Calculated properties

r2SCAN predicts that half-Heusler TiCoAs [F-43m] has a maximum Pockels coefficient r_max of 1.31 pm/V, a maximum electro-optic figure of merit n³r of 96.8 pm/V, a maximum n³r/ε with ε along the applied field of 3.44 pm/V and an optical refractive index of 4.201.